Calculated properties

RPBE on r2SCAN+rVV10 geometries gives one Rh atom on free-standing monolayer h-BN with a single N vacancy (remark: not checked against measurements; leaving the opening costs more) a top-to-bottom penetration barrier (E_b) from the as-landed adsorbed state of 4.24 eV and an energy barrier for penetration through the sheet from below, measured from the landing site of 4.25 eV. RPBE on r2SCAN+rVV10 geometries gives one Mo atom on suspended single-layer 1H-WS₂ with a vacancy cluster of one W plus three nearest-neighbour S atoms, cut from the top face (remark: not checked against measurements; the top is a crossing of two electronic states; assumes that the spin changes freely; leaving the opening costs more) a top-to-bottom penetration barrier (E_b) from the as-landed adsorbed state of 0.06 eV, an energy barrier for penetration through the sheet from below, measured from the landing site of 0.97 eV and a through-plane migration barrier across the sheet from the deepest site of 0.98 eV.